DFT results

second transition state in the aqueous cleavage of the Si-Si bond of Si(OH)-Si under the dimer of a nine-atom cage cut from Si(100) and capped with H (a cluster model of silicon) by water, 3 further explicit waters, in pure water, direct path with no adduct; at this point: 2 H transfers by B3LYP-D4/C-PCM -> Si–Si distance to the leaving group 3.928 Å, imag. freq. (abs. value) 1004 cm^-1
first transition state in the aqueous cleavage of the Si-Si bond of SiHF-Si on an edge of a ten-atom cage cut from silicon and capped with H, as on a (100) face (a cluster model of silicon) by HF, 3 further explicit waters, etchant at 1 mol/L, associative path; at this point: Si-F forms and H transfer by B3LYP-D4/C-PCM -> Si–Si distance to the leaving group 2.347 Å, imag. freq. (abs. value) 134 cm^-1, internuclear distance of the nascent Si–F bond 2.325 Å, forming bond–leaving group bond angle 84 deg
fourth transition state in the aqueous cleavage of the Si-Si bond of SiH(OSiH3)2-SiH3 (a cluster model of silicon's native oxide) by F⁻, 3 further explicit waters, etchant at 1 mol/L, associative path; at this point: H transfer by B3LYP-D4/C-PCM -> Si–Si distance to the leaving group 4.202 Å, imag. freq. (abs. value) 484 cm^-1
the first transition state in the aqueous cleavage of the Si-Si bond of SiH2(OH)-SiH2OH (a cluster model of silicon) by HF, 3 further explicit waters, etchant at 1 mol/L, associative path; at this point: Si-F forms by B3LYP-D4/C-PCM -> Si–Si distance to the leaving group 2.342 Å, imag. freq. (abs. value) 132 cm^-1, internuclear distance of the nascent Si–F bond 2.103 Å, forming bond–leaving group bond angle 83 deg
transition state in the aqueous oxidation of the Si-Si bond of Si(BH3⁻)(SiH3)(OH)-SiH3 (a cluster model of silicon with boron) by peracetic acid, 3 further explicit waters, etchant at 1 mol/L, one-step oxidation; at this point: 2 Si-O bonds form, Si-Si breaks, O-O breaks and 5 H transfers by B3LYP-D4/C-PCM -> Si–Si distance to the leaving group 2.454 Å, imag. freq. (abs. value) 581 cm^-1, internuclear distance of the nascent Si–O bond 2.882 Å, forming bond–leaving group bond angle 47 deg
first transition state in the aqueous cleavage of the Si-Si bond of SiH2F-SiH3 (a cluster model of silicon) by water, 3 further explicit waters, in pure water, associative path; at this point: Si-O forms and 2 H transfers by B3LYP-D4/C-PCM -> Si–Si distance to the leaving group 2.360 Å, imag. freq. (abs. value) 378 cm^-1, internuclear distance of the nascent Si–O bond 1.881 Å, forming bond–leaving group bond angle 93 deg
the second transition state in the aqueous oxidation of the Si-Si bond of SiH(OSiH3)(SiH3)-SiH3 (a cluster model of silicon's native oxide) by peracetic acid, 3 further explicit waters, etchant at 1 mol/L, multistep oxidation; at this point: Si-O forms, Si-Si breaks and O-O breaks by B3LYP-D4/C-PCM -> Si–Si distance to the leaving group 2.412 Å, imag. freq. (abs. value) 430 cm^-1
third transition state in the aqueous cleavage of the Si-Si bond of SiH(OSiH3)2-SiH3 (a cluster model of silicon's native oxide) by F⁻, 3 further explicit waters, etchant at 1 mol/L, associative path; at this point: Si-O forms by B3LYP-D4/C-PCM -> Si–Si distance to the leaving group 4.499 Å, imag. freq. (abs. value) 67 cm^-1, internuclear distance of the nascent Si–O bond 2.214 Å, forming bond–leaving group bond angle 47 deg